Simulation summary

formula; system; theory; remark; Bader charge of the reacting O atom at the transition state [e]; Bader charge of the reacting H atom at the transition state [e]; Bader charge of the reacting Hf atom at the transition state [e]; Bader charge of the reacting C atom at the transition state [e]
OH-terminated amorphous SiO2 (4.1 OH nm⁻²); "reaction O-H* + Hf(MeCp)2Me2 → O-Hf(MeCp)2Me* + CH4 (Hf(MeCp)2Me2 = dimethylbis(methylcyclopentadienyl)hafnium) at a full inhibitor layer of (dimethylamino)trimethylsilane (bound by SiMe3(NMe2) + H* → SiC3H9* + C2H7N; 2.8 per nm²), less one molecule per cell,, 1.45 nm² periodic slab model"; r2SCAN+rVV10; "one patch of a glass that a learned potential made; the slab has a lower form"; -1.50; 0.48; 2.19; -0.47